Computed values

Task: estimate the the study of a defect (r²SCAN, against HSE06's band edges, with one trapped carrier's self-interaction removed) result for Na on Cd's site in HgCd2SiO5 (space group P4/nmm).
Answer: dopant's formation energy in mid-gap 0.95 eV

Task: estimate the the study of a defect (r²SCAN, against HSE06's band edges) result for a substitutional Na impurity at the Sr site ($\mathrm{Na_{Sr}}$) in Sr$_2$BiInO$_6$ (space group #14).
Answer: dopant's formation energy in mid-gap 2.41 eV